Computed values

With DFT-HSE06, we obtain for monoclinic ordered AlSi₀.₂₅Ge₀.₇₅P (Cm, No. 8) (remark: doubtful) an electron effective mass of 0.28 electron masses.
Calculations on monoclinic HfO₂ (P2₁/c, No. 14) (under 6 GPa pressure) with DFT-HSE06 yield a calculated band gap of 5.8 eV. In experiments on HfO2 (monoclinic, P21/c) at ambient pressure, the band gap is 5.7 eV.
With BEEF-vdW, we obtain for trigonal TiV₂SiC₄ (P3m1, No. 156) (with the lattice vectors of TiMo₂SiC₄) a density of states within about 0.2 eV of the Fermi level of 0.516 states/eV per atom.
Calculations on orthorhombic MnNiO₂ (Cmmm, No. 65) (under 4 GPa pressure) with DFT (LDA) yield a density of states within about 0.2 eV of the Fermi level of 0.732 states/eV per atom, a spin polarisation near the Fermi level of 13.12 % and a largest spin moment on one atom of 3.797 μB.